formula; space group; system; functional; remark; theoretical energy gap [eV]
NaZnHgGaO4; I-4, tetragonal; -; LDA; -; 0.61
FePt2; I41/amd, tetragonal; -; HSE06; -; 0.00
VSn; I4/mmm, tetragonal; (001)-oriented surface, t_film = 7.4 Å; HSE06; -; 0.00
RbCoBiCl6; P312, trigonal; (11-20)-oriented surface, t_film = 13.4 Å; PBEsol; doubtful: the cell isn't fully relaxed; 0.17
CrIr2Rh; I4/mmm, tetragonal; -; HSE06; -; 0.00
Sc2CF2; P-3m1, trigonal; 2D slab, 2L; HSE06+D3; -; 1.91
Nb2TiSnS4Se4; C2/m, monoclinic; -; HSEsol; -; 0.00
AgHgSI; P212121, orthorhombic; (010)-oriented surface, t_film = 11.3 Å; HSEsol; -; 2.69